Calculated properties

At the TM level, Mo4Cr3WMn4Ga4 in P-43m (lattice parameters set to Mo4Cr3WMn4Al4 values) (remark: doubtful) shows a calculated E_gap of 0.00 eV.
According to r2SCAN+rVV10, BaLi4As2 in R-3m has an average volume per atom of 20.5 Å^3/atom.
According to PBEsol, Nd2FeNiO6 in P4/mmm has a magnetic moment per atom of 0.98 Bohr magnetons per atom.
According to HSE06, PbSeS in P4/mbm has a ΔH_f of -0.33 eV/atom.
According to LDA, NbW6 in C2/m has a density of states within about 0.2 eV of the Fermi energy of 0.392 states/eV per atom.
At the PBEsol level, PbSnCuSe3 in P21/m shows a ΔH_f of -0.35 eV/atom.
According to HSE06, TaAg in Pm-3m (remark: doubtful: it includes the strain energy of another functional's geometry) has a ΔH_f of 0.68 eV/atom.
According to HLE17, NbCdI4 in C2/m (+0.75% shear deformation between [001] and [010]) has a density of states within about 0.2 eV of the Fermi energy of 0.923 states/eV per atom.
At the r²SCAN level, PtIr3Ge2 in P-6m2 shows a ΔH_f of -0.03 eV/atom.
According to HSE06, Nb4Mo in R-3m (remark: without LO-TO splitting) has a highest optical phonon frequency at Γ of 228 cm^-1.
At the revTPSS level, Ca2SiSe4 in P21/m shows an orientationally averaged effective hole mass (harmonic average) of 0.543 m_0.
At the HSE06 level, Y3NbO7 in Pnma shows an average volume per atom of 13.2 Å^3/atom.
According to PBEsol, CeFeO3 in R-3c (remark: doubtful) has a ΔH_f of -2.39 eV/atom.
According to PET-MAD-S 1.6 (machine-learned potential), SnGeSeTe in Pmmm has a ΔH_f of -0.15 eV/atom.
At the PBEsol level, BaPbGa4O8 in Pm (remark: doubtful) shows an orientationally averaged effective hole mass (harmonic average) of 6.706 m_0.
At the HSE06 level, Pb4SnSe3Te2 in I4mm (+2% biaxial strain in the (001) plane, other dimensions held) shows a calculated E_gap of 0.81 eV.
At the r²SCAN level, Pd7PbSb2 in Fmmm shows a ΔH_f of -0.37 eV/atom.
At the HSE06 level, Ir6Zn3Al2Ga in Cmmm shows a calculated E_gap of 0.00 eV.
According to PBEsol, Ag2HgGeTe2S2 in C2 has an average volume per atom of 26.6 Å^3/atom.
At the BEEF-vdW level, A15 V3Pd (+2.25% shear deformation between [001] and [110]) shows a density of states within about 0.2 eV of the Fermi energy of 1.639 states/eV per atom.
Experiment gives NbO (Pm-3m) a formation enthalpy of -418.2 kJ/mol, or -2.1672 eV/atom (298 K). According to r²SCAN, niobium(II) oxide in P4/nmm has a ΔH_f of -1.94 eV/atom.
According to MVS, Ru3PtAl4 in R-3m (biaxial ε_∥ = +0.75%, (0001) plane) (remark: doubtful: the average over energy may be far from the value at the Fermi level itself, and can even change the other way) has a density of states within about 0.2 eV of the Fermi energy of 0.322 states/eV per atom.
According to LDA, Hf3Rh in Pm-3n has an average volume per atom of 18.3 Å^3/atom.
At the r2SCAN+rVV10 level, La3Pt2O7 in I4/mmm shows an average volume per atom of 14.0 Å^3/atom.
According to PET-OMat-S (machine-learned potential), Hf2VS4Te2 in Cm (remark: doubtful: it includes the strain energy of another functional's geometry) has a ΔH_f of -1.08 eV/atom.
At the mBEEF level, Zn3CuO4 in P-43m (remark: doubtful: the average over energy may be far from the value at the Fermi level itself, and can even change the other way) shows a density of states within about 0.2 eV of the Fermi energy of 0.613 states/eV per atom.
According to PBEsol, NbRuCo4 in F-43m (-0.75% biaxial strain in the (111) plane) has a cell length a of 6.562 Å, a density of 10.10 g cm⁻³, a mean nearest-neighbour (NN) spacing of 2.440 Å, a shortest Co–neighbor distance in the first coordination shell of 2.301 Å, a longest Co–X distance (X = first-shell neighbor) of 2.343 Å and an ε_⊥ (normal to the (111) plane) of 0.646 %.
At the LDA level, Nb3Co2NiSi3 in P3m1 (remark: doubtful: it includes the strain energy of another functional's geometry) shows a ΔH_f of -0.33 eV/atom.
At the LDA level, MnFe2PdPt2 in P4mm (remark: not the ground state) shows a calculated E_gap of 0.00 eV.
At the HSE06 level, SrF2 in P4/nmm shows a calculated direct gap E_g,dir of 8.760 eV.
According to MS0, Ag2CdPbSSe3 in Amm2 (remark: doubtful: it includes the strain energy of another functional's geometry) has a ΔH_f of -0.20 eV/atom.
At the LDA level, C12H4Br4O2 in P21/c (external pressure of 6 GPa) shows a calculated direct gap E_g,dir of 0.781 eV.